With r2SCAN with HSE06 band edges, we obtain for the $\mathrm{Pb_{Bi}}$ defect in orthorhombic Bi$_{2}$SiO$_{5}$ in Cmc2$_{1}$, no. 36 (in the growth regime where the defect forms most readily) an energy of formation for net charge +1 with the electron chemical potential at the VBM of 0.17 eV.
With r2SCAN with HSE06 band edges, we obtain for the $\mathrm{F_{i}}$ defect in Mg$_{2}$(SeO$_{3}$)F$_{2}$ in Pnma, no. 62 (in the growth regime where the defect forms most readily) an energy of formation for net charge +1 with the electron chemical potential at the VBM of 0.72 eV.
With r2SCAN with HSE06 band edges, we obtain for the $\mathrm{O_{S}}$ defect in CaZnOS in P6$_{3}$mc, no. 186 (in the growth regime where the defect forms most readily) an energy of formation for net charge 0 with the electron chemical potential at the VBM of 0.72 eV.
Calculations on the $\mathrm{Gd_{Lu}}$ defect in M-type LuTaO$_{4}$ in C2/c, no. 15 (in the growth regime where the defect forms most readily) with r2SCAN with HSE06 band edges yield an energy of formation for net charge 0 with the electron chemical potential at the VBM of 0.13 eV.
Calculations on Sr vacancy in Sr2ScGaS5 in Cmc21 (site 4a at 0 0.12 0, in the growth that favours it most) with r2SCAN with HSE06 band edges (remark: further charges may be stable) yield an energy of formation for net charge +2 with the electron chemical potential at the VBM of 1.00 eV.
With r2SCAN with HSE06 band edges, we obtain for a vanadium-on-Pd substitution in Na$_{2}$PdO$_{2}$ in Immm, no. 71 (in the growth regime where the defect forms most readily) an energy of formation for net charge -1 with the electron chemical potential at the VBM of 7.35 eV.
Calculations on the $\mathrm{Y_{Ba}}$ defect in BaLa$_{2}$Sc$_{2}$O$_{7}$ in P4$_{2}$/mnm, no. 136 (in the growth regime where the defect forms most readily) with r2SCAN with HSE06 band edges (remark: further charges may be stable) yield an energy of formation for net charge +1 with the electron chemical potential at the VBM of -2.49 eV.
With r2SCAN with HSE06 band edges, we obtain for the $\mathrm{Fe_{V}}$ defect in tetragonal zircon BiVO$_{4}$ in I4$_{1}$/amd, no. 141 (in the growth regime where the defect forms most readily) (remark: further charges may be stable) an energy of formation for net charge +2 with the electron chemical potential at the VBM of -0.01 eV and an energy of formation for net charge +1 with the electron chemical potential at the VBM of 0.17 eV.
With r2SCAN with HSE06 band edges, we obtain for a vanadium-on-W substitution in Sr$_{3}$WO$_{6}$ in R$\bar{3}$, no. 148 (3a (0, 0, 0), allowed μ$_{i}$ giving the lowest defect ΔH$_{f}$) (remark: further charges may be stable) an energy of formation for net charge +1 with the electron chemical potential at the VBM of 1.20 eV.
Calculations on the $\mathrm{Mg_{Cu}}$ defect in BiCuW$_{2}$O$_{8}$ in P$\bar{1}$, no. 2 (in the growth regime where the defect forms most readily) with r2SCAN with HSE06 band edges (remark: further charges may be stable) yield an energy of formation for net charge +1 with the electron chemical potential at the VBM of -0.13 eV.
With r2SCAN with HSE06 band edges, we obtain for the $\mathrm{Zn_{i}}$ defect in Zn$_{4}$BeS$_{5}$ in I$\bar{4}$m2, no. 119 (in the growth regime where the defect forms most readily) (remark: further charges may be stable) an energy of formation for net charge +2 with the electron chemical potential at the VBM of -1.68 eV, an energy of formation for net charge +1 with the electron chemical potential at the VBM of 1.33 eV and an energy of formation for net charge 0 with the electron chemical potential at the VBM of 3.85 eV.
Calculations on the $\mathrm{Zr_{Sc}}$ defect in spinel MgSc$_{2}$S$_{4}$ (in the growth regime where the defect forms most readily) with r2SCAN with HSE06 band edges (remark: further charges may be stable) yield an energy of formation for net charge -1 with the electron chemical potential at the VBM of 3.09 eV.
With r2SCAN with HSE06 band edges, we obtain for the $\mathrm{Ti_{Al}}$ defect in alpha-CaAlF$_{5}$ (in the growth regime where the defect forms most readily) an energy of formation for net charge +1 with the electron chemical potential at the VBM of -4.86 eV, an energy of formation for net charge 0 with the electron chemical potential at the VBM of 0.12 eV and an energy of formation for net charge -1 with the electron chemical potential at the VBM of 8.42 eV.
With r2SCAN with HSE06 band edges, we obtain for P on Ta's site in Ta3N5 in Cmcm (site 8f at 0 0.13 0.56, in equilibrium with the phases into which the crystal would decompose) an energy of formation for net charge +4 with the electron chemical potential at the VBM of -1.25 eV and an energy of formation for net charge +3 with the electron chemical potential at the VBM of -0.37 eV.
With r2SCAN with HSE06 band edges, we obtain for interstitial In in In2Si2O7 in C2/m (in the growth that favours it most) (remark: further charges may be stable) an energy of formation for net charge +1 with the electron chemical potential at the VBM of 0.25 eV.
Calculations on the $\mathrm{V_{Mo}}$ defect in double perovskite Ba$_{2}$MgMoO$_{6}$ (in the growth regime where the defect forms most readily) with r2SCAN with HSE06 band edges yield an energy of formation for net charge +2 with the electron chemical potential at the VBM of 3.38 eV.
Calculations on the $\mathrm{Li_{i}}$ defect in mazorite (Ba$_{3}$(PO$_{4}$)$_{2}$) (in the growth regime where the defect forms most readily) with r2SCAN with HSE06 band edges (remark: further charges may be stable) yield an energy of formation for net charge +1 with the electron chemical potential at the VBM of -3.07 eV and an energy of formation for net charge 0 with the electron chemical potential at the VBM of 3.17 eV.
With r2SCAN with HSE06 band edges, we obtain for a vanadium-on-Al substitution in Al$_{4}$CO$_{4}$ in Cmc2$_{1}$, no. 36 (4a (0, 0.4, 0.08), allowed μ$_{i}$ giving the lowest defect ΔH$_{f}$) an energy of formation for net charge +2 with the electron chemical potential at the VBM of -0.56 eV and an energy of formation for net charge +1 with the electron chemical potential at the VBM of 0.43 eV.
With r2SCAN with HSE06 band edges, we obtain for the $\mathrm{F_{O}}$ defect in CuNbO$_{3}$ in P2$_{1}$/c, no. 14 (4e site at (0.25, 0.62, 0.01), most favorable growth conditions for the defect) (remark: further charges may be stable) an energy of formation for net charge +1 with the electron chemical potential at the VBM of -0.40 eV and an energy of formation for net charge 0 with the electron chemical potential at the VBM of 1.41 eV.
Calculations on a vanadium-on-Hf substitution in HfO$_{2}$ in Pca2$_{1}$, no. 29 (in the growth regime where the defect forms most readily) with r2SCAN with HSE06 band edges (remark: further charges may be stable) yield an energy of formation for net charge +1 with the electron chemical potential at the VBM of -1.23 eV, an energy of formation for net charge 0 with the electron chemical potential at the VBM of 0.94 eV, an energy of formation for net charge -1 with the electron chemical potential at the VBM of 3.70 eV and an energy of formation for net charge -2 with the electron chemical potential at the VBM of 8.25 eV.
With r2SCAN with HSE06 band edges, we obtain for the $\mathrm{Ba_{Sr}}$ defect in Ba$_{3}$SrSb$_{2}$O$_{9}$ in P$\bar{1}$, no. 2 (1b site (0, 0, 0.5), under growth conditions most favorable to the defect) (remark: further charges may be stable) an energy of formation for net charge 0 with the electron chemical potential at the VBM of 0.25 eV.
Calculations on Cl on O's site in C12H6Li2O4 in P21/c (site 4e at 0.08 0.04 0.69, in equilibrium with the phases into which the crystal would decompose) with r2SCAN+rVV10 with HSE06 band edges (remark: further charges may be stable) yield an energy of formation for net charge +1 with the electron chemical potential at the VBM of 0.89 eV.
Calculations on N on O's site in HfZrO4 in P-4m2 (site 2g at 0 0.5 0.7, in the growth that favours it most) with r2SCAN with HSE06 band edges (remark: further charges may be stable) yield an energy of formation for net charge +1 with the electron chemical potential at the VBM of -0.29 eV.
Calculations on the $\mathrm{Cr_{Hf}}$ defect in Hf$_{3}$GeO$_{8}$ in P$\bar{4}$3m, no. 215 (in the growth regime where the defect forms most readily) with r2SCAN with HSE06 band edges yield an energy of formation for net charge -4 with the electron chemical potential at the VBM of 19.95 eV.